DFT results

Ca2Ir4GeSi3 in P-4m2, 193Ir Mössbauer spectrum | r2SCAN meta-GGA | average isomer shift relative to Ir metal: 0.67 mm/s
ScIr2 in P6_3/mmc, 193Ir Mössbauer spectrum | r2SCAN meta-GGA | average isomer shift relative to Ir metal: 1.18 mm/s